MoPt2-type VPt2 (space group Immm) by HSE06 hybrid DFT => density of states within about 0.4 eV of the Fermi level 0.498 states/eV per atom, shear modulus (Hill average) 122.1 GPa, Young's modulus (Hill average) 319.5 GPa, Poisson's ratio (Hill average) 0.309, longitudinal speed of sound in a polycrystal 5.071 km/s, transverse speed of sound in a polycrystal 2.667 km/s
Sc3CuPt (space group P2/m), 1 + 1 superlattice by r2SCAN+SOC => density of states within about 0.4 eV of the Fermi level 0.735 states/eV per atom